According to DFT (r2SCAN), BaPt2Zn9 [No. 141] has an average Bader volume per Ba atom of 24.5 Å3, an average Bader volume per Pt atom of 22.3 Å3 and an average Bader volume per Zn atom of 14.7 Å3.
According to r²SCAN+rVV10, Ba3Si2P4 [No. 15] has an average Bader volume per Ba atom of 28.5 Å3, an average Bader volume per Si atom of 12.6 Å3 and an average Bader volume per P atom of 35.7 Å3.
At the DFT (r2SCAN) level, SrMg4Pt [Pmma] shows an average Bader volume per Sr atom of 23.3 Å3, an average Bader volume per Mg atom of 16.9 Å3 and an average Bader volume per Pt atom of 57.8 Å3.
At the DFT (r2SCAN) level, SnAs3 [No. 25] shows an average Bader volume per Sn atom of 22.3 Å3 and an average Bader volume per As atom of 23.6 Å3.
At the DFT (r2SCAN) level, BaRh5Si3 [No. 63] shows an average Bader volume per Ba atom of 24.2 Å3, an average Bader volume per Rh atom of 18.0 Å3 and an average Bader volume per Si atom of 12.7 Å3.
At the r²SCAN+rVV10 level, LiBaSb [No. 194] shows an average Bader volume per Li atom of 4.4 Å3, an average Bader volume per Ba atom of 30.5 Å3 and an average Bader volume per Sb atom of 60.0 Å3.
According to DFT (r2SCAN), TaVB2 [No. 38] has an average Bader volume per Ta atom of 12.7 Å3, an average Bader volume per V atom of 9.3 Å3 and an average Bader volume per B atom of 9.3 Å3.
At the r²SCAN+rVV10 level, AlSeI [Pca21] shows an average Bader volume per Al atom of 6.4 Å3, an average Bader volume per Se atom of 38.2 Å3 and an average Bader volume per I atom of 52.6 Å3.
According to DFT (r2SCAN), Ta3Co3C [Fd-3m] has an average Bader volume per Ta atom of 13.8 Å3, an average Bader volume per Co atom of 12.8 Å3 and an average Bader volume per C atom of 10.7 Å3.
According to DFT (r2SCAN), Y4GeSeS2 [No. 10] has an average Bader volume per Y atom of 15.7 Å3, an average Bader volume per Ge atom of 33.1 Å3, an average Bader volume per Se atom of 31.2 Å3 and an average Bader volume per S atom of 28.5 Å3.
According to r²SCAN+rVV10, C6H6ClNO2 [No. 14] has an average Bader volume per C atom of 8.9 Å3, an average Bader volume per H atom of 5.8 Å3, an average Bader volume per O atom of 15.7 Å3, an average Bader volume per N atom of 13.1 Å3 and an average Bader volume per Cl atom of 30.2 Å3.
At the r²SCAN+U+rVV10 level, Mn5(TeO3)4Cl2 [P21/c] shows an average Bader volume per Mn atom of 10.4 Å3, an average Bader volume per Te atom of 20.0 Å3, an average Bader volume per Cl atom of 29.4 Å3 and an average Bader volume per O atom of 13.8 Å3.